Computed values

## chromium orthoniobate (CrNbO4) (space group P-421m)
PBEsol+U results
remark: without LO-TO splitting
maximum zone-center phonon frequency (no LO-TO splitting): 817 cm-1

## sodium bismuth indium selenide (Na2BiInSe4) (space group P2/c)
DFT-r2SCAN results
remark: without LO-TO splitting
maximum zone-center phonon frequency (no LO-TO splitting): 210 cm-1

## InPSi2 (space group Pmn21)
r²SCAN+rVV10 results
remark: without LO-TO splitting
maximum zone-center phonon frequency (no LO-TO splitting): 493 cm-1

## scandium hafnium oxide (Sc4Hf3O12) (space group P-1)
DFT-r2SCAN results
remark: without LO-TO splitting
maximum zone-center phonon frequency (no LO-TO splitting): 763 cm-1

## Er4O24RbTa2TlW4 (space group P2)
PBE0 results
remark: without LO-TO splitting
maximum zone-center phonon frequency (no LO-TO splitting): 1001 cm-1

## molybdic oxide (MoO3) (space group P63/mcm)
r²SCAN+U results
remark: without LO-TO splitting
maximum zone-center phonon frequency (no LO-TO splitting): 1019 cm-1
measured: MoO3 (Pnma): highest zone-centre phonon = 996 cm⁻¹ (298 K, b_u Mo-O1 stretch, infrared spectroscopy)

## sodium gold gallium sulfide (NaAu3Ga4S8) (space group C2)
r²SCANh results
remark: without LO-TO splitting
maximum zone-center phonon frequency (no LO-TO splitting): 409 cm-1

## Be2Si2AsP3 (space group C2)
r²SCANh results
remark: without LO-TO splitting
maximum zone-center phonon frequency (no LO-TO splitting): 594 cm-1

## niobium vanadium oxide (Nb2VO4) (space group Pnnm)
r²SCAN+U results
remark: without LO-TO splitting
maximum zone-center phonon frequency (no LO-TO splitting): 716 cm-1

## cobalt tin tantalum oxide (CoSnTa2O8) (space group Cmmm)
r²SCAN+U results
remark: without LO-TO splitting
maximum zone-center phonon frequency (no LO-TO splitting): 827 cm-1

## aluminium perrhenate (AlRe3O12) (space group Ia-3)
r²SCANh results
remark: without LO-TO splitting
maximum zone-center phonon frequency (no LO-TO splitting): 1080 cm-1

## manganese titanium oxide (Mn7Ti2O18) (space group C2/m)
PBEsol+U results
remark: without LO-TO splitting
maximum zone-center phonon frequency (no LO-TO splitting): 785 cm-1

## silver bismuth disulfide (AgBiS2) (space group R-3m)
DFT-r2SCAN results
remark: without LO-TO splitting
maximum zone-center phonon frequency (no LO-TO splitting): 253 cm-1

## NaGdTi2O6 (space group Cmc21)
DFT-r2SCAN results
remark: without LO-TO splitting
maximum zone-center phonon frequency (no LO-TO splitting): 836 cm-1

## strontium metatantalate (SrTa2O6) (space group C2/m)
DFT-HSE06 results
remark: without LO-TO splitting
maximum zone-center phonon frequency (no LO-TO splitting): 874 cm-1

## HKN3 (space group P1)
DFT-HSE06 results
remark: without LO-TO splitting
maximum zone-center phonon frequency (no LO-TO splitting): 3577 cm-1